Simulation summary

| crystal | symmetry | functional | elongation of the equilibrium shape | flatness of the equilibrium shape | share of the equilibrium shape on its main form of face [%] | mean surface energy of the equilibrium shape [J/m²] | formation energy of a 5 nm particle [eV per atom] | sphericity of the equilibrium shape |
|---|---|---|---|---|---|---|---|---|
| Sc6Te2S3 | C2/m | r2SCAN | 1.02 | 1.02 | 65 | 0.562 | -1.451 | 0.81 |
| Cu2GeSeS2 | Imm2 | r²SCAN+rVV10 | 1.09 | 1.003 | 25 | 0.58 | -0.292 | 0.94 |